Simulation summary

At the HISS+SOC level, Ti3Ir2Pt [P4/mmm] (-2.4% biaxial strain in the (001) plane) shows an average DOS within approximately ±0.2 eV of the Fermi level of 0.494 states/eV per atom, a strain energy E_s of 25.29 meV atom⁻¹ and a mean in-plane stress (negative in compression) of -12.24 GPa. At the MS1 level, CaIn3 [Pm-3m] shows an average DOS within approximately ±0.2 eV of the Fermi level of 0.455 states/eV per atom. At the HSE06 level, SrCa2Au3 [P4/mmm] (cell parameters taken from SrCa2Zn3) shows an average DOS within approximately ±0.2 eV of the Fermi level of 0.672 states/eV per atom. At the WC level, NbRuCu [P63/mmc] (cell parameters taken from NbRuIr) shows an average DOS within approximately ±0.2 eV of the Fermi level of 0.856 states/eV per atom. According to HSE06, BaPtPb3 [I4mm] (remark: doubtful) has an average DOS within approximately ±0.2 eV of the Fermi level of 0.295 states/eV per atom. At the SCAN level, ZrAuAl2 [P4/mmm] shows an average DOS within approximately ±0.2 eV of the Fermi level of 0.367 states/eV per atom and a mean Fermi velocity ⟨v_F⟩ of 6.660 10⁵ m/s. At the rMS-RPBEl level, Ba3Ca [Fm-3m] shows an average DOS within approximately ±0.2 eV of the Fermi level of 1.719 states/eV per atom and a mean Fermi velocity ⟨v_F⟩ of 2.194 10⁵ m/s. At the r²SCAN+SOC level, Mo2O3 [R-3c] (+1% [11-20] uniaxial strain) shows an average DOS within approximately ±0.2 eV of the Fermi level of 0.142 states/eV per atom, a strain energy E_s of 1.001 meV atom⁻¹ and an applied uniaxial stress (σ > 0 for tension) of 3.074 GPa. At the HSE06 level, ZnAg5 [P4/mmm] shows an average DOS within approximately ±0.2 eV of the Fermi level of 0.239 states/eV per atom. At the HSE06 level, TiRh4Al3 [I4/mmm] shows an average DOS within approximately ±0.2 eV of the Fermi level of 0.410 states/eV per atom. According to HSE06, Cd3Pt4Zn [I4/mmm] has an average DOS within approximately ±0.2 eV of the Fermi level of 0.191 states/eV per atom. According to HISS, Ti3WIr2 [P4/mmm] has an average DOS within approximately ±0.2 eV of the Fermi level of 0.524 states/eV per atom. At the HSE06 level, La2AlTe [Cmcm] shows an average DOS within approximately ±0.2 eV of the Fermi level of 0.519 states/eV per atom. According to PBEsol, AuCu4 [I4/mmm] has an average DOS within approximately ±0.2 eV of the Fermi level of 0.308 states/eV per atom. At the PBEsol level, CaCu3Si [I4mm] (cell parameters taken from CaPt3Si) shows an average DOS within approximately ±0.2 eV of the Fermi level of 0.510 states/eV per atom, a Drude plasma energy ħω_p averaged over directions of 5.574 eV, an unscreened plasma energy in the basal plane of 5.439 eV, a Drude ħω_p (c-axis component) of 5.834 eV, a ρ × λ (directional average) of 10.53 10⁻¹⁶ Ω m² and a basal-plane ρλ of 10.61 10⁻¹⁶ Ω m². At the WC level, PdNi2Al [P4/mmm] (-1.5% axial strain along [001] at fixed cross-section) shows an average DOS within approximately ±0.2 eV of the Fermi level of 1.015 states/eV per atom, a mean Fermi velocity ⟨v_F⟩ of 2.460 10⁵ m/s, a spin polarization P close to the Fermi level of -20.09 % and a maximum local spin moment of 0.193 μ_B. According to r²SCAN, La6Al2NO [Fm-3m] (remark: doubtful) has an average DOS within approximately ±0.2 eV of the Fermi level of 0.473 states/eV per atom. At the r²SCAN level, ScRuNiIn [F-43m] shows an average DOS within approximately ±0.2 eV of the Fermi level of 0.320 states/eV per atom, a mean Fermi velocity ⟨v_F⟩ of 3.827 10⁵ m/s, a Drude plasma energy ħω_p averaged over directions of 3.005 eV and a ρ × λ (directional average) of 25.20 10⁻¹⁶ Ω m². According to OFR2, TiNbZn2 [P4/mmm] (+1% [100] uniaxial strain) has an average DOS within approximately ±0.2 eV of the Fermi level of 0.649 states/eV per atom, a mean Fermi velocity ⟨v_F⟩ of 3.954 10⁵ m/s, a strain energy E_s of 0.749 meV atom⁻¹ and an applied uniaxial stress (σ > 0 for tension) of 1.288 GPa. At the HSE06 level, Sn3Ge4C [P3m1] (+1% [0001] uniaxial strain) (remark: doubtful) shows an average DOS within approximately ±0.2 eV of the Fermi level of 0.091 states/eV per atom. According to LDA, Ta2TiMo3 [P4/mmm] has an average DOS within approximately ±0.2 eV of the Fermi level of 1.123 states/eV per atom. At the r²SCAN+D3(BJ) level, AgAl2O3I [Cm] shows an average DOS within approximately ±0.2 eV of the Fermi level of 0.044 states/eV per atom. At the MVS level, CrB4 [Immm] shows an average DOS within approximately ±0.2 eV of the Fermi level of 0.102 states/eV per atom. According to r²SCAN, Cu4SSeTe2 [P3m1] (+1% biaxial strain in the (10-10) plane) has an average DOS within approximately ±0.2 eV of the Fermi level of 0.721 states/eV per atom, a strain energy E_s of 0.873 meV atom⁻¹ and a mean in-plane stress (negative in compression) of 0.669 GPa.